{"compound": "InY5Se4", "space_group": "I4/m", "method": "r2SCAN", "lattice constant a [Å]": 9.286, "lattice constant c [Å]": 5.859, "density [g/cm³]": 5.753, "mean distance to the nearest neighbour [Å]": 2.917, "shortest distance between two atoms [Å]": 2.914}